DFT results

Formula & Case & Method & Remark & Largest free energy barrier at 25 °C measured from the reactants or any preceding minimum [kJ/mol] & log₁₀(k$_{TST}$/s⁻¹) per bond (25 °C, [etchant] = 1 M) \\
\hline
the aqueous cleavage of the Si-O bond of Si(CH3)2(OH)-OSi(OH)3 (a cluster model of a low-k organosilicate) by HO2⁻ (keeping its O-O bond) & 3 further explicit waters, etchant at 1 mol/L, associative path & LC-ωPBE-D3(BJ)/SMD//B3LYP-D4 & this method missed its lab check & 68.2 & 0.8 \\